Task: estimate the harmonic transition-state theory on r²SCAN+rVV10//rev-vdW-DF2 result for the reaction CCHCCHCH(C)O* → CCHCCCH(C)O* + H* on Ru(10-15) (remark: the same calculation in rev-vdW-DF2 missed its lab check on barriers).
Answer: log10(kf/s⁻¹) at 200 °C 6.1, log10(kf/s⁻¹) at 300 °C 7.5, log10(kf/s⁻¹) at 400 °C 8.5 and 300 °C reverse rate constant per site at unit coverages, log10(k/s⁻¹) 5.2

Q: What does harmonic transition-state theory on rev-vdW-DF2 give for the reaction Zn(C2H5)2* + MoF5* → Zn(C2H5)2F* + MoF4* on Mo(110) (remark: this method missed its lab check on barriers; no saddle, as the path falls straight to the products)?
A: The 200 °C forward rate constant per site at unit coverages, log10(k/s⁻¹) is 12.7, the 300 °C forward rate constant per site at unit coverages, log10(k/s⁻¹) is 12.6 and the 400 °C forward rate constant per site at unit coverages, log10(k/s⁻¹) is 12.5.

Q: What does harmonic transition-state theory on optB88-vdW//rev-vdW-DF2 give for CC(O)CHC(C)O* dissociation into CC(O)CHCO* and C* on Rh(211) (remark: the same calculation in rev-vdW-DF2 missed its lab check on barriers; a much lower path may exist)?
A: The log10(kf/s⁻¹) at 200 °C is -0.6, the log10(kf/s⁻¹) at 300 °C is 2.1, the log10(kf/s⁻¹) at 400 °C is 3.9 and the 300 °C reverse rate constant per site at unit coverages, log10(k/s⁻¹) is 0.6.

Task: estimate the harmonic transition-state theory on RPBE//rev-vdW-DF2 result for Ir(CH3C(O)CC(CH3)O)(acac)(ads) → Ir(acac)(ads) + CH3C(O)CC(CH3)O(ads) on Ir(111) (acac: acetylacetonate).
Answer: log10(kf/s⁻¹) at 200 °C 6.8, log10(kf/s⁻¹) at 300 °C 8.2, log10(kf/s⁻¹) at 400 °C 9.1 and 300 °C reverse rate constant per site at unit coverages, log10(k/s⁻¹) 4.1